When the reaction O-H* + MoO2Cl2 → O-MoO2Cl* + HCl at a full inhibitor layer of acetic acid (bound by AcOH + OH* → C2H3O2* + H2O; 0.7 per nm²) on methylated amorphous SiO2 (a model of SiOCH), with 2.8 Si-CH3 and 1.4 OH per nm² (1.45 nm² cell, gas at 10 Pa) is calculated with transition-state theory on optB88-vdW//r2SCAN+rVV10 (remark: not checked against measurements; one patch of a glass that a learned potential made; the slab may have a lower form; with estimated vibrations), the log10 of the net rate per site in s⁻¹ at 250 °C, for this reaction in the absence of competing ones is -4.7, the log10 of the net rate per site in s⁻¹ at 400 °C, for this reaction in the absence of competing ones is -3.7 and the log10 of the net rate per site in s⁻¹ at 550 °C, for this reaction in the absence of competing ones is -3.0.